DFT results

## amorphous InGaZnO₄ with a low mass density of 4.75 g cm⁻³, Zn atom (bonded to 4 O; to 5 O without the defect; 2.49 Å from the defect) at an O vacancy (charge 0; the missing O was bonded to 2 In, 1 Ga and 1 Zn; nearest metals Ga at 2.0 Å, Zn at 2.5 Å, In at 2.6 Å, In at 2.9 Å and Zn at 3.3 Å)
HSE06 on r2SCAN geometries results
remark: such values missed their lab check; a learned potential made the glass; the sign means little, as η is near 1
⁶⁷Zn NQCC (C_Q): -40.5 MHz